With r2SCAN-D4/SMD//B3LYP-D4 with no outer waters, we obtain for the aqueous conversion of [Cu(C4H4O4)(H2O)]⁻ (distorted T-shaped, singlet, ligand bound by 2 carboxyl O) to [Cu(C4H5O4)(OH)]⁻ (linear, singlet, ligand bound by 1 carboxyl O, protonated at carboxyl O) (balanced by liquid water; ligand, in any protonation state: succinate) (remark: not checked against measurements) a Gibbs energy change under standard-state conditions at 25 °C of -6.7 kJ/mol.

With LDA on r2SCAN+rVV10 geometries, we obtain for the short-circuited Pt/o-Hf0.5Zr0.5O2/Pt heterostructure (polar Pca2_1 phase, all layers (111)-oriented) (6 cation planes thick, ordered alloy, fcc Pt strained to fit the film, abrupt single-domain model, polarization counted from cubic fluorite, with Al in place of all the outermost cations and 1/2 O removed for each outermost cation at its top interface) (remark: not checked against measurements; an electrode reconstructed; an energy is sensitive to the k-mesh) a ΔE (Pup state minus P_down state) of 0.09 J m-2.

With PBE0-D3(BJ)/SMD//B3LYP-D4, we obtain for H2SO4-mediated Al–N bond scission in the AlN model cluster Al(OH)2(H2O)-NHAl(OH)2(H2O) in water (3 further explicit waters, etchant at 1 mol/L, its parts already together, a path on which the metal first binds the new group) (remark: this method missed its lab check; the metal has fewer neighbors than in many solids, so may react far more easily than its film; the metal may hold too few waters; ωB97M-V's barriers on metals are below measured ones; forms with a further bridge, which can be much lower, were left out) a largest free energy barrier at 25 °C measured from the reactants or any preceding minimum of 66.2 kJ/mol and a lg(k/s⁻¹) per bond from Eyring theory at 25 °C and c(preassociated etchant) = 1 mol/L of 1.2.

With RPBE ΔSCF on r2SCAN+rVV10 geometries, we obtain for a P atom (bonded to 3 Cl, and to Co of the surface) of intact adsorbed PCl3 on clean CoSi2(111) with the surface stacking sequence Si/Co/Si (coverage 0.91 per nm²) (remark: its lab check passed, but had no case like this; at best metastable, as a reacted form is lower) a P 2p3/2 binding energy (referenced to the Fermi level, calibrated to one measured line) of 132.14 eV.

With DFT-r2SCAN, we obtain for an O atom (bonded to 4 Zn; 3.91 Å from the defect) at interstitial H (charge -1; as H on metal; nearest metals Zn at 1.7 Å, In at 1.9 Å, Zn at 2.2 Å, Zn at 3.3 Å and In at 3.5 Å) in amorphous In-Ga-Zn-O (In:Ga:Zn = 5:1:6) (remark: such values missed their lab check; a learned potential made the glass; usually not the lowest form at this charge) an electric quadrupole coupling constant C_Q of the O-17 nucleus of 2.40 MHz and an EFG tensor asymmetry of 0.71.

Calculations on a surface Co atom (bonded to 9 Co, and to O of the adsorbate; 0.1 Å above the adsorbate-free surface's top heavy atom; one of 2 alike) beside the adsorbed product of the step H2O → OH* + H* (H2O dissociates at a bond to H) on bare Co(0001) (coverage 1.19 per nm²) with RPBE ΔSCF on r2SCAN+rVV10 geometries (remark: its calibration, in a metal, may not carry over; the product may have lower forms; about the mean of a spin-split line) yield a Co 2p3/2 binding energy (referenced to the Fermi level, calibrated to one measured line) of 778.15 eV.

Calculations on the band of the S-H stretch of weakly hydrogen-bonded SH bonded to Ge (2 modes per cell) at the reacting site before the step S-H* + MoO2Cl2 → S-MoO2Cl* + HCl on SH/H-terminated Ge(100)-(2×1) (one of each per dimer, all SH on the same side of the dimer row) (1.3 nm² cell) with r2SCAN+rVV10 yield an ω_harm (intensity-weighted mean) of 2600 cm^-1 and a harmonic frequency of the deuterated isotopologue (D replacing H) of 1867 cm^-1.

With HSE06-D3(BJ)//r2SCAN+rVV10, we obtain for the reaction Sn(OH)3* + F* + H2O(g) → Sn(OH)4* + HF(g) at a top Sn atom (originally bonded to 6 F) on SnF4(001) (1.65 nm² cell) (remark: not checked against measurements; a state is an ion pair, not a neutral adsorbed molecule) a reaction energy of the ligand's uptake of -0.08 eV.